Simulation summary

Task: estimate the BEEF-vdW against the same mixture relaxed again result for Mo<sub>3</sub>C<sub>2</sub>H [P6<sub>3</sub>/mmc] (compare: mixture).
Answer: E(compound) − E(competing-phase mixture) in BEEF-vdW 90 meV/atom